DFT results

Q: What does r²SCAN give for Cu2Ru3O8 in C2/m?
A: The density of states within about 0.4 eV of the Fermi level is 0.472 states/eV per atom, the spin polarisation near the Fermi level is -35.80 % and the largest spin moment on one atom is 1.161 μB.

Task: estimate the LDA result for a neutral Te vacancy (VTe) (next to 4 Bi and 2 In) in InBi$_{3}$Te$_{4}$ in No. 139 (40-atom supercell) (remark: doubtful).
Answer: density of states within about 0.4 eV of the Fermi level 0.431 states/eV per atom

Q: What does rVV10 give for Ti$_{2}$BrI$_{5}$ in No. 38?
A: The density of states within about 0.4 eV of the Fermi level is 0.806 states/eV per atom and the largest spin moment on one atom is 0.011 μB.

Q: What does PBEsol give for Ti$_{3}$NbCo$_{4}$ in No. 123?
A: The density of states within about 0.4 eV of the Fermi level is 1.119 states/eV per atom.